First-principles data

Q: What does MACE-MPA-0+D3(BJ) (machine-learned potential) give for In4GaAs5 [Imm2]?
A: The compression modulus is 59 GPa.

Task: estimate the GGA-PBE result for a neutral hydrogen interstitial in cubic ordered Mg0.75Zn0.25O [#221] (32-atom simulation cell, with respect to the elemental phases).
Answer: ΔE_f 3.2 eV

Q: What does HSE06+D3(BJ) give for a silicon dopant on a germanium site (site 3 of 3) in a sheet of GeP (germanium phosphide) (1-in-18 replacement)?
A: The E_vac − E_VBM is 6.0 eV.

Task: estimate the GGA-PBE result for the neutral oxygen vacancy (site 2 of 3) in orthorhombic RuIr3O8 [#65] (24-atom simulation cell, with respect to the elemental phases).
Answer: ΔE_f 3.3 eV

Q: What does DFT-LDA give for a sheet of BiSbTe3 [R3m] (1 layer)?
A: The electron affinity (EA) is 4.5 eV.

Q: What does optB88-vdW give for a 2D form of monoclinic Nb2O5 (niobium pentoxide) [#11] (number of layers: 2)?
A: The cleaving energy is 0.7 J m⁻².

Task: estimate the PBE+D3 result for rhombohedral Mg2InGa3O8 [#166].
Answer: electron effective mass m* 0.27 m_0

Task: estimate the PBE+D3 result for a neutral Te vacancy in ZnTe [I-4m2] (under +1.5% of biaxial strain in the (001) plane, 32-atom cell, Zn-rich) (remark: doubtful: it includes the strain energy of another functional's geometry).
Answer: ΔE_f 2.2 eV

Task: estimate the GGA-PBE result for S substituting for P in InAlPAs [R3m] (under +3% of biaxial strain in the (0001) plane (on the ordered crystal's own axes), 1 in 7).
Answer: calculated largest spacing between adjacent energy levels near the Fermi level 0.714 eV and calculated E_LUMO − E_HOMO 0.000 eV

Q: What does PBE+D3(BJ) give for the (100) surface plane of orthorhombic Li2Sr2CTe [#31] (thickness t = 8.2 Å) (remark: doubtful: it includes the strain energy of another functional's geometry)?
A: The surface formation energy is 0.8 J m⁻².

Task: estimate the GGA-PBE result for a 2D form of CdCoBr4 (remark: doubtful).
Answer: a-axis lattice constant 3.881 Å, length of lattice vector b 6.791 Å and mean nearest-neighbour distance 2.635 Å

Q: What does r²SCAN give for the (0001) surface plane of D019 yttrium trialuminide (thickness t = 4.6 Å)?
A: The N(E) within ~0.2 eV of E_F is 0.337 states/eV per atom.